First-principles data

Formula; Symmetry; Functional; Result
tetragonal ScCu2Zn2; I4/mmm; r²SCAN; "interband ε2 (3 eV) 11; interband ε2 (5 eV) 5.3"
Nb5Rh4Pt; P4/mmm; r²SCAN; "interband ε2 (0.5 eV) 55; interband ε2 (0.75 eV) 33; interband ε2 (1 eV) 25; interband ε2 (1.25 eV) 23; interband ε2 (1.5 eV) 26; interband ε2 (2 eV) 35"
monoclinic CaPt3Al6; P21/m; r²SCAN; "interband ε2 (3 eV) 10; interband ε2 (5 eV) 7.8"
orthorhombic ScIr6Al5; Immm; r²SCAN; "interband ε2 (0.5 eV) 38; interband ε2 (0.75 eV) 42; interband ε2 (1 eV) 29; interband ε2 (1.25 eV) 23; interband ε2 (1.5 eV) 18; interband ε2 (2 eV) 15"
hexagonal Ca2LaAl6; P6/mmm; r²SCAN; "interband ε2 (0.5 eV) 44; interband ε2 (0.75 eV) 23; interband ε2 (1 eV) 20; interband ε2 (1.25 eV) 19; interband ε2 (1.5 eV) 19; interband ε2 (2 eV) 24"
orthorhombic Hf2NiN; Cmcm; r²SCAN; "interband ε2 (3 eV) 10; interband ε2 (5 eV) 6.1"
rhombohedral Ca2RhZn3; R-3m; r²SCAN; "interband ε2 (3 eV) 8.0; interband ε2 (5 eV) 4.2"
monoclinic Sr3In4Al2; C2/m; r²SCAN; "interband ε2 (3 eV) 13; interband ε2 (5 eV) 3.8"
tetragonal CaGa6; P4/mmm; r²SCAN; "interband ε2 (0.5 eV) 21; interband ε2 (0.75 eV) 18; interband ε2 (1 eV) 17; interband ε2 (1.25 eV) 25; interband ε2 (1.5 eV) 41; interband ε2 (2 eV) 34"
tetragonal YCo2As2; I4/mmm; r²SCAN; "interband ε2 (3 eV) 11; interband ε2 (5 eV) 10"
monoclinic LaCu9Zn3; C2/m; r²SCAN; "interband ε2 (0.5 eV) 119; interband ε2 (0.75 eV) 79; interband ε2 (1 eV) 52; interband ε2 (1.25 eV) 31; interband ε2 (1.5 eV) 24; interband ε2 (2 eV) 12"
monoclinic Sc2HfP3; C2/m; r²SCAN; "interband ε2 (0.5 eV) 4.4; interband ε2 (0.75 eV) 5.1; interband ε2 (1 eV) 6.6; interband ε2 (1.25 eV) 6.8; interband ε2 (1.5 eV) 7.1; interband ε2 (2 eV) 8.1"